DFT results

We ran PBE+D3(BJ) on hexagonal HfSTe (space group No. 187) and found that its lattice constant a is 3.612 Å and its lattice parameter c is 13.00 Å. We ran DFT-r2SCAN on Si substituting for Al (Si_Al) (site 3 of 3) in triclinic Mg₂GaAl₃O₈ (space group No. 1) (1 in 6) and found that its lattice constant a is 3.099 Å, its b-axis length is 5.366 Å, its lattice parameter c is 8.699 Å, its ⟨dNN⟩ (dopant site, 6-fold coordination) is 1.901 Å and its atomic volume change ΔΩ/Ω0 is 1.298 %. When Cl substituting for O (next to 1 Si and 2 Ti) in TiSiO4 (space group Cmmm) (1 in 16) is calculated with DFT-PBEsol, the lattice constant a is 6.510 Å, the b-axis length is 6.285 Å, the lattice parameter c is 2.800 Å, the ⟨dNN⟩ (dopant site, 3-fold coordination) is 2.228 Å and the atomic volume change ΔΩ/Ω0 is 4.747 %. When P substituting for Te (P_Te) (next to 1 Cu and 3 Ga) in rhombohedral CuGaTe₂ (space group No. 160) (12.5% P) is calculated with DFT-PBEsol, the lattice constant a is 4.158 Å, the lattice parameter c is 20.49 Å, the ⟨dNN⟩ (dopant site, 4-fold coordination) is 2.368 Å and the atomic volume change ΔΩ/Ω0 is -4.965 %. When Fe substituting for Pb (Fe_Pb) in orthorhombic PbSi₃Ge₄ (space group No. 38) (1 in 4) is calculated with DFT-PBE, the lattice constant a is 3.985 Å, the b-axis length is 8.170 Å, the lattice parameter c is 11.64 Å, the ⟨dNN⟩ (dopant site, 4-fold coordination) is 2.367 Å and the atomic volume change ΔΩ/Ω0 is -3.177 %. When vacancy-ordered double perovskite Cs2SnCl6 (space group Fm-3m) is calculated with DFT-PBEsol, the lattice constant a is 10.35 Å. Experiment gives it a = 10.381 Å (cubic). We ran rev-vdW-DF2 on BP (space group Fmm2) and found that its lattice constant a is 3.217 Å, its b-axis length is 7.302 Å, its lattice parameter c is 5.556 Å, its crystal density is 2.126 g/cm³, its average nearest-neighbour interatomic distance is 1.854 Å and its mean layer spacing is 3.651 Å. When BP (zincblende, F-43m) is measured, the density is 2.94 g/cm³. When Mg substituting for Al (Mg_Al) in rhombohedral GaAlPSb (space group No. 160) (1 in 7) is calculated with DFT-PBEsol, the lattice constant a is 4.070 Å, the lattice parameter c is 20.57 Å, the ⟨dNN⟩ (dopant site, 4-fold coordination) is 2.627 Å and the atomic volume change ΔΩ/Ω0 is 0.158 %. When orthorhombic TiSnO₄ (space group No. 31) is calculated with DFT-PBEsol, the lattice constant a is 3.074 Å, the b-axis length is 9.388 Å, the lattice parameter c is 4.683 Å, the crystal density is 5.665 g/cm³, the average nearest-neighbour interatomic distance is 1.988 Å and the minimum nearest-neighbour distance is 1.961 Å. When trigonal ordered In₀.₅Ga₀.₅N (space group No. 156) is calculated with DFT-PBE, the lattice constant a is 3.393 Å and the lattice parameter c is 5.553 Å. We ran DFT-r2SCAN on Hf substituting for Ti (3-fold site) in Ti3AlC2 (space group P63/mmc) (1 in 24) and found that its lattice constant a is 3.079 Å, its lattice parameter c is 18.68 Å, its ⟨dNN⟩ (dopant site, 3-fold coordination) is 2.172 Å and its atomic volume change ΔΩ/Ω0 is 0.884 %. When Br substituting for S (Br_S) (site 2 of 3) in wurtzite-stannite Cu₂CdGeS₄ (12.5% Br) is calculated with DFT-PBEsol, the lattice constant a is 7.672 Å, the b-axis length is 6.606 Å, the lattice parameter c is 6.423 Å, the ⟨dNN⟩ (dopant site, 4-fold coordination) is 2.686 Å and the atomic volume change ΔΩ/Ω0 is 5.167 %. We ran rev-vdW-DF2 on triclinic CuSe₂O₅ (space group No. 2) and found that its lattice constant a is 5.089 Å, its b-axis length is 6.589 Å and its lattice parameter c is 7.718 Å. When orthorhombic Cs₂Pb₂Cl₃Br₃ (space group No. 47) is calculated with DFT-PBEsol, the lattice constant a is 5.596 Å, the b-axis length is 5.900 Å, the lattice parameter c is 11.52 Å, the crystal density is 4.481 g/cm³, the average nearest-neighbour interatomic distance is 3.088 Å and the mean nearest-neighbour (NN) distance of bromine for a coordination number of 2 is 2.955 Å. We ran DFT-PBE on Se substituting for P (Se_P) in zinc-blende AlP (1 in 16) and found that its lattice constant a is 5.513 Å, its ⟨dNN⟩ (dopant site, 4-fold coordination) is 2.558 Å and its atomic volume change ΔΩ/Ω0 is 0.389 %. We ran PBE+D3(BJ) on Bi substituting for Se (Bi_Se) in hexagonal InGaSeTe (space group No. 187) (12.5% Bi) and found that its lattice constant a is 4.079 Å, its lattice parameter c is 16.75 Å, its ⟨dNN⟩ (dopant site, 3-fold coordination) is 2.855 Å and its atomic volume change ΔΩ/Ω0 is 1.792 %. We ran DFT-PBE on normal spinel Zn2SnO4 (space group Fd-3m) and found that its lattice constant a is 8.756 Å, its crystal density is 6.203 g/cm³, its average nearest-neighbour interatomic distance is 2.038 Å and its mean nearest-neighbour (NN) distance of zinc for a coordination number of 6 is 2.130 Å. Measurements on it find a = 8.627 Å (cubic) and a density of 6.393 g/cm³ (spinel, X-ray density). We ran PBE+D3(BJ) on MoSSe (space group Imm2) and found that its lattice constant a is 3.213 Å, its b-axis length is 24.91 Å, its lattice parameter c is 5.553 Å, its crystal density is 6.187 g/cm³, its average nearest-neighbour interatomic distance is 2.439 Å and its mean layer spacing is 6.227 Å. When chalcopyrite MgGeAs₂ is calculated with DFT-r2SCAN, the lattice constant a is 5.956 Å, the lattice parameter c is 11.11 Å, the crystal density is 4.158 g/cm³, the average nearest-neighbour interatomic distance is 2.482 Å and the mean nearest-neighbour (NN) distance of germanium for a coordination number of 4 is 2.439 Å. We ran PBE+D3(BJ) on Nb substituting for Zr (Nb_Zr) in hexagonal ZrBr₃ (space group No. 193) (1 in 6) and found that its lattice constant a is 6.714 Å, its lattice parameter c is 6.126 Å, its ⟨dNN⟩ (dopant site, 6-fold coordination) is 2.654 Å and its atomic volume change ΔΩ/Ω0 is -1.335 %. When Ba substituting for Na (Ba_Na) in hexagonal NaNbSe₂ (space group No. 194) (under +1.2% of biaxial strain in the (0001) plane, 12.5% Ba) is calculated with DFT-PBEsol, the lattice constant a is 3.559 Å, the lattice parameter c is 15.10 Å, the ⟨dNN⟩ (dopant site, 6-fold coordination) is 3.082 Å and the atomic volume change ΔΩ/Ω0 is 2.263 %. We ran DFT-r2SCAN on vysotskite (PdS) (space group No. 84) and found that its lattice constant a is 6.473 Å and its lattice parameter c is 6.634 Å. Experiment gives it a = 6.429, c = 6.611 Å (tetragonal, single crystal, X-ray diffraction). We ran DFT-r2SCAN on InC (space group Fm-3m) and found that its lattice constant a is 4.797 Å. We ran DFT-PBEsol on Fe substituting for Mn (Fe_Mn) in cubic RbMnF₃ (1 in 8) and found that its lattice constant a is 4.214 Å, its ⟨dNN⟩ (dopant site, 6-fold coordination) is 2.085 Å and its atomic volume change ΔΩ/Ω0 is -0.696 %. When rhombohedral Al₂O₃ (space group No. 148) is calculated with DFT-PBEsol, the lattice constant a is 4.814 Å and the lattice parameter c is 13.45 Å. When C substituting for N (C_N) in chalcopyrite BeSiN₂ (1 in 16) is calculated with DFT-PBEsol, the lattice constant a is 4.063 Å, the lattice parameter c is 8.179 Å, the ⟨dNN⟩ (dopant site, 4-fold coordination) is 1.823 Å and the atomic volume change ΔΩ/Ω0 is 1.171 %. We ran DFT-r2SCAN on Ag substituting for Sr (Ag_Sr) in fluorite-type SrCl₂ (1 in 8) and found that its lattice constant a is 6.943 Å, its ⟨dNN⟩ (dopant site, 8-fold coordination) is 2.935 Å and its atomic volume change ΔΩ/Ω0 is -2.301 %. We ran PBE+D3(BJ) on Al substituting for Pt (Al_Pt) (site 1 of 2) in trigonal Ti₂Pt₃Se₁₀ (space group No. 164) (11.1% Al) and found that its lattice constant a is 3.658 Å, its lattice parameter c is 26.66 Å, its ⟨dNN⟩ (dopant site, 6-fold coordination) is 2.525 Å and its atomic volume change ΔΩ/Ω0 is 0.185 %. When HfTi3N2 (space group Amm2) is calculated with DFT-r2SCAN, the lattice constant a is 3.088 Å, the b-axis length is 7.009 Å and the lattice parameter c is 7.252 Å. We ran DFT-PBEsol on monoclinic Si₆C₅Ge (space group No. 8) and found that its lattice constant a is 16.93 Å, its b-axis length is 3.146 Å, its lattice parameter c is 5.280 Å and its lattice angle β of the conventional cell is 90.21 degrees. We ran rev-vdW-DF2 on monoclinic PbNiI₄ (space group No. 12) and found that its lattice constant a is 13.42 Å, its b-axis length is 4.145 Å, its lattice parameter c is 7.761 Å, its crystal density is 6.090 g/cm³, its average nearest-neighbour interatomic distance is 2.862 Å and its lattice angle β of the conventional cell is 102.3 degrees. When TaWMoS6 (space group P3m1) is calculated with r2SCAN+D3(BJ), the lattice constant a is 3.222 Å and the lattice parameter c is 18.32 Å.